{"formula": "Dy3SnSe2", "sg": "Immm", "xc": "r2SCAN+rVV10", "bulk elastic modulus [GPa]": 75}
{"formula": "K2SrCdSb2", "sg": "Pmc21", "xc": "the study of doping limits (r2SCAN, against HSE06's band edges)", "CBM energy minus n-type Fermi-level pinning energy [eV]": -0.31, "p-type Fermi level limit above Ev [eV]": -0.04}
{"formula": "FeVO4", "sg": "Cmcm", "measured": "FeVO4 (P-1): density 3650 kg/m³, or 3.65 g/cm³", "xc": "DFT (r2SCAN)", "volumetric mass density [g cm⁻³]": 3.99, "energy relative to competing phases [meV/atom]": 12, "cohesive energy per atom [eV atom⁻¹]": 5.60}
{"formula": "perovskite YGaO3", "sg": "Pnma", "xc": "DD-r2SCANH with spin-orbit coupling", "theoretical energy band gap [eV]": 6.97}
{"formula": "SrPd2Ga2", "sg": "P4/nmm", "case": "(100) surface", "xc": "DFT (r2SCAN)", "surface energy [J/m2]": 0.97}
{"formula": "Ca2ZrO3", "sg": "Immm", "xc": "DFT (r2SCAN)", "atomic volume [Å^3/atom]": 12.8}
{"formula": "ZrRhCu", "sg": "Cmcm", "case": "(021) surface", "xc": "DFT (r2SCAN)", "surface energy [J/m2]": 1.85}
{"formula": "ZnInAsSe", "sg": "R3m", "xc": "r2SCAN+rVV10", "ΔEf [eV atom⁻¹]": -0.55}
{"formula": "Ti8V15O52(AsO4)", "sg": "R3", "xc": "DFT (r2SCAN)", "bulk elastic modulus [GPa]": 20}
{"formula": "Bi2SeS2", "sg": "R-3m", "xc": "hybrid DFT (HSE06)", "theoretical smallest direct gap [eV]": 1.88, "theoretical band gap with SOC [eV]": 0.94, "volumetric mass density [g cm⁻³]": 6.22, "energy relative to competing phases [meV/atom]": 35}
{"formula": "NbZn2Ga", "sg": "P4/mmm", "xc": "RPA on RPBE's orbitals, for r2SCAN+rVV10's lowest face", "RPA surface energy [J/m2]": 1.89}
{"formula": "Hf6Zr3O", "sg": "Cmc21", "case": "(131) surface", "xc": "DFT (r2SCAN)", "surface energy [J/m2]": 2.14}